Simulation summary

| crystal | system | functional | remark | absolute IR intensity A per cell (E-field perpendicular to the surface) [km/mol] |
|---|---|---|---|---|
| Si(100)-(2×1), with one H on each dimer atom | band of the umbrella of CH3 bonded to C (one mode per cell) at the reacting site after the step Si-H* + Si(nPr)Cl3 → Si-Si(nPr)Cl2* + HCl, 1.2 nm² cell | PBEsol | not checked against measurements; the product may have lower forms | 3.1 |
| amorphous SiO2 surface model (OH coverage = 4.1 nm⁻²) | band of the O-H stretch of OH bonded to Si (one mode per cell) at the reacting site before the step O-H* + O-MoCl4* → (O)2MoCl3* + HCl (earlier: MoCl5 binds at O-H and loses Cl as HCl), simulation cell of 1.5 nm² | PBEsol | not checked against measurements; one small patch, and a learned potential made the glass | 60 |